Within GGA-PBEsol, a (001) film of Pd (about 10 Å thick, with Co for the outermost Pd) is found to have a magnetic moment of 1.00 Bohr magnetons per atom.